Crystal & Case & Theory & Remark & Result \\
\hline
amorphous In-Zn-O with In:Zn = 1:2 & O atom (bonded to 1 In and 3 Zn; 2.98 Å from the defect) at an O vacancy (charge +2; the missing O was bonded to 2 In and 2 Zn; nearest metals In at 2.2 Å, Zn at 2.3 Å, Zn at 2.4 Å, In at 2.6 Å and Zn at 3.4 Å) & r2SCAN & such values missed their lab check; a learned potential made the glass; includes a lasting rearrangement of the glass & ¹⁷O quadrupolar coupling constant C_Q -3.69 MHz; EFG tensor asymmetry 0.49 \\
amorphous indium gallium zinc oxide with an atomic ratio of In:Ga:Zn = 4:1:1 & O atom (bonded to 3 In and 1 Zn; 3.00 Å from the defect) at interstitial H (charge -1; as a hydroxyl; nearest metals Ga at 2.3 Å, In at 2.4 Å, In at 2.6 Å, Zn at 2.7 Å and In at 2.7 Å) & HSE06 on r2SCAN geometries & such values missed their lab check; a learned potential made the glass; metals trap two of the electrons, and in HSE06 such forms are almost never as stable as charge +1 & ¹⁷O quadrupolar coupling constant C_Q 2.88 MHz \\